r²SCAN disordered spins predicts that ScCoGe (P-62m) (transition: Curie) has a mean-field Curie temperature from disordered local moments of 348 K.